clean W(110) surface, reaction Mo(cht)(CO)3 → C10H7MoO3* + H* (by C-H scission; Mo(cht)(CO)3 = tricarbonyl(cycloheptatriene)molybdenum) at a full inhibitor layer of trimethoxy(propyl)silane (bound by Si(nPr)(OMe)3 → SiC5H13O2* + CH2O* + ½ H2; 2.0 per nm²), supercell area 1.48 nm², p_gas = 10 Pa | transition-state theory on optB88-vdW//r2SCAN+rVV10 (remark: not checked against measurements; a product has no bond to the surface, and might desorb; an unconfirmed saddle; the inhibitors move aside, over an unknown barrier; with estimated vibrations) | log10 of the net rate per site in s⁻¹, ignoring competing reactions (150 °C): -16.4 | log10 of the net rate per site in s⁻¹, ignoring competing reactions (250 °C): -14.1 | log10 of the net rate per site in s⁻¹, ignoring competing reactions (350 °C): -12.6
H/O/TiN(111) with a full O layer on the next-layer N sites and an H:O ratio of 1:3, H sitting on O, reaction OH* + aniline → NHPh* + H2O, supercell area 0.93 nm², p_gas = 10 Pa | transition-state theory on r2SCAN+rVV10 (remark: this method missed its lab check on sticking probabilities) | log10 of the net rate per site in s⁻¹, ignoring competing reactions (150 °C): -30.8 | log10 of the net rate per site in s⁻¹, ignoring competing reactions (250 °C): -25.1 | log10 of the net rate per site in s⁻¹, ignoring competing reactions (350 °C): -21.2 | log10 of the net rate per site in s⁻¹, ignoring competing reactions (450 °C): -18.4
Cu2O(100) model of the Cu native oxide, with 5.6 bridging OH sites per nm², reaction C5H7O2* + H2O → Hacac + OH* at a full inhibitor layer of acetylacetone (enol) (bound by Hacac + OH* → C5H7O2* + H2O; 2.8 per nm²), supercell area 1.43 nm², p_gas = 10 Pa | transition-state theory on HSE06-D3(BJ)//r2SCAN+rVV10 (remark: r2SCAN+rVV10 missed its lab check on layers' densities and losses; a higher saddle may lie on the way; the saddle covers only part of the step; the top comes before the co-reactant splits) | log10 of the net rate per site in s⁻¹, ignoring competing reactions (150 °C): -8.0 | log10 of the net rate per site in s⁻¹, ignoring competing reactions (250 °C): -6.3 | log10 of the net rate per site in s⁻¹, ignoring competing reactions (350 °C): -5.2 | log10 of the net rate per site in s⁻¹, ignoring competing reactions (450 °C): -4.3
amorphous HfO2 with 6.7 OH/nm², reaction Ru(tmm)(CO)3 → Ru(tmm)(CO)2* + CO (Ru(tmm)(CO)3 = tricarbonyl(trimethylenemethane)ruthenium) at a full inhibitor layer of (dimethylamino)trimethylsilane (bound by SiMe3(NMe2) + H* → SiC3H9* + C2H7N; 2.5 per nm²), less one molecule per cell,, supercell area 1.19 nm², p_gas = 10 Pa | transition-state theory on rev-vdW-DF2//r2SCAN+rVV10 (remark: not checked against measurements; an unconfirmed saddle; one patch of a glass that a learned potential made; the top may be a constrained point on the way into the layer; with estimated vibrations) | log10 of the net rate per site in s⁻¹, ignoring competing reactions (150 °C): -17.3 | log10 of the net rate per site in s⁻¹, ignoring competing reactions (250 °C): -14.1 | log10 of the net rate per site in s⁻¹, ignoring competing reactions (350 °C): -11.9
hydroxylated monoclinic ZrO2 (-111) surface with a bridging OH density of 4.5 nm⁻², reaction [C4H9O]* + Ru(tmm)(CO)3 → [C4H9O]Ru(tmm)(CO)2* + CO (Ru(tmm)(CO)3 = tricarbonyl(trimethylenemethane)ruthenium) at a full inhibitor layer of butanal (bound by butanal + H* → C4H9O*; 3.0 per nm²), less one molecule per cell,, supercell area 1.33 nm², p_gas = 10 Pa | transition-state theory on HSE06-D3(BJ)//r2SCAN+rVV10 (remark: not checked against measurements; an unconfirmed saddle; the separated products may be too high; with estimated vibrations) | log10 of the net rate per site in s⁻¹, ignoring competing reactions (150 °C): -14.5 | log10 of the net rate per site in s⁻¹, ignoring competing reactions (250 °C): -12.0 | log10 of the net rate per site in s⁻¹, ignoring competing reactions (350 °C): -10.2
clean Mo(110) surface, reaction SiMe3Cl → SiC3H9* + Cl* (SiMe3Cl = chlorotrimethylsilane), supercell area 1.12 nm², p_gas = 10 Pa | transition-state theory on rev-vdW-DF2//r2SCAN+rVV10 (remark: this method missed its lab check on sticking probabilities; with estimated vibrations) | log10 of the net rate per site in s⁻¹, ignoring competing reactions (150 °C): 3.6 | log10 of the net rate per site in s⁻¹, ignoring competing reactions (250 °C): 3.0 | log10 of the net rate per site in s⁻¹, ignoring competing reactions (350 °C): 2.6 | log10 of the net rate per site in s⁻¹, ignoring competing reactions (450 °C): 2.1
clean Ru(0001) surface, reaction HfCp(OMe)3 → C8H13HfO3* + H* (by C-H scission; HfCp(OMe)3 = (cyclopentadienyl)trimethoxohafnium) at a full inhibitor layer of bis(dimethylamino)dimethylsilane (bound by SiMe2(NMe2)2 → SiC6H17N2* + ½ H2; 1.9 per nm²), less one molecule per cell,, supercell area 1.57 nm², p_gas = 10 Pa | transition-state theory on rev-vdW-DF2//r2SCAN+rVV10 (remark: not checked against measurements; assumes that the H is carried off; with estimated vibrations) | log10 of the net rate per site in s⁻¹, ignoring competing reactions (150 °C): 1.9 | log10 of the net rate per site in s⁻¹, ignoring competing reactions (250 °C): 0.4 | log10 of the net rate per site in s⁻¹, ignoring competing reactions (350 °C): -0.6
clean Cu(111) surface, reaction 2 C6H5S* → (C6H5S)2 at a full inhibitor layer of benzenethiol (bound by PhSH → C6H5S* + ½ H2; 5.4 per nm²), in-plane cell area 1.48 nm² | transition-state theory on rev-vdW-DF2//r2SCAN+rVV10 (remark: r2SCAN+rVV10 missed its lab check on layers' densities and losses; from a constrained structure, not a true saddle; the loss may only thin the layer; with estimated vibrations) | log10 of the net rate per site in s⁻¹, ignoring competing reactions (150 °C): -6.1 | log10 of the net rate per site in s⁻¹, ignoring competing reactions (250 °C): -2.4 | log10 of the net rate per site in s⁻¹, ignoring competing reactions (350 °C): 0.2 | log10 of the net rate per site in s⁻¹, ignoring competing reactions (450 °C): 2.0
amorphous SiO2 with 4.1 OH/nm², reaction O-H* + Ru(tmm)(CO)3 → O-Ru(CO)3(tmm·H)* (Ru(tmm)(CO)3 = tricarbonyl(trimethylenemethane)ruthenium) at a full inhibitor layer of butyl(dimethylamino)dimethylsilane (bound by SiMe2(nBu)(NMe2) + H* → SiC6H15* + C2H7N; 2.1 per nm²), supercell area 1.45 nm², p_gas = 10 Pa | transition-state theory on rev-vdW-DF2//r2SCAN+rVV10 (remark: not checked against measurements; from a constrained structure, not a true saddle; one patch of a glass that a learned potential made; the product can fall back, so it assumes a further step that takes 1 s; the slab has a lower form; with estimated vibrations) | log10 of the net rate per site in s⁻¹, ignoring competing reactions (150 °C): -20.5 | log10 of the net rate per site in s⁻¹, ignoring competing reactions (250 °C): -19.3 | log10 of the net rate per site in s⁻¹, ignoring competing reactions (350 °C): -18.5
amorphous Al2O3 with 7.2 OH/nm², reaction O-H* + GaMe3 → O-GaMe2* + CH4 (GaMe3 = trimethylgallium) at a full inhibitor layer of aniline (bound by aniline + OH* → C6H6N* + H2O; 4.5 per nm²), supercell area 1.11 nm², p_gas = 10 Pa | transition-state theory on HSE06-D3(BJ)//r2SCAN+rVV10 (remark: not checked against measurements; one patch of a glass that a learned potential made; the slab has a lower form; with estimated vibrations) | log10 of the net rate per site in s⁻¹, ignoring competing reactions (150 °C): -16.8 | log10 of the net rate per site in s⁻¹, ignoring competing reactions (250 °C): -14.2 | log10 of the net rate per site in s⁻¹, ignoring competing reactions (350 °C): -12.5
amorphous Si3N4 with 4.3 NH2 and 4.3 NH per nm², reaction [C5H7O2]* + RuCp2 → C5H5* + [C5H7O2]Ru(C5H5) (RuCp2 = bis(cyclopentadienyl)ruthenium) at a full inhibitor layer of acetylacetone (enol) (bound by Hacac + NH2* → C5H7O2* + NH3; 3.4 per nm²), less one molecule per cell,, 1.16 nm² cell, gas at 10 Pa | transition-state theory on HSE06-D3(BJ)//r2SCAN+rVV10 (remark: not checked against measurements; from a constrained structure, not a true saddle; its edge-sharing tetrahedra may be unusually reactive; one patch of a glass that a learned potential made; the final products' energy is unknown; the slab has a lower form; with estimated vibrations) | log10 of the net rate per site in s⁻¹, ignoring competing reactions (150 °C): -63.1 | log10 of the net rate per site in s⁻¹, ignoring competing reactions (250 °C): -51.2 | log10 of the net rate per site in s⁻¹, ignoring competing reactions (350 °C): -43.0
amorphous MoO3 with 4.1 OH per nm² (a model of molybdenum's native oxide), reaction O-[C3H9Si]* + Hf(NMe2)4 → O-Hf(NMe2)3* + [C3H9Si]NMe2 (Hf(NMe2)4 = tetrakis(dimethylamido)hafnium) at a full inhibitor layer of (dimethylamino)trimethylsilane (bound by SiMe3(NMe2) + H* → SiC3H9* + C2H7N; 2.7 per nm²), 1.46 nm² cell, gas at 10 Pa | transition-state theory on rev-vdW-DF2//r2SCAN+rVV10 (remark: not checked against measurements; a structure isn't fully relaxed; from a constrained structure, not a true saddle; its electronic state is in doubt; one patch of a glass that a learned potential made; with estimated vibrations) | log10 of the net rate per site in s⁻¹, ignoring competing reactions (150 °C): -24.0 | log10 of the net rate per site in s⁻¹, ignoring competing reactions (250 °C): -20.1 | log10 of the net rate per site in s⁻¹, ignoring competing reactions (350 °C): -17.4